rhombohedral antimony tritelluride, F-for-Te substitution (F_Te), Wyckoff site 3a, x = 0, y = 0, z = 0; r2SCAN+rVV10 with HSE06 band edges; (+1/-1) transition level above the valence band: 0.19 eV; (+1/-1) transition level below the conduction band: 0.25 eV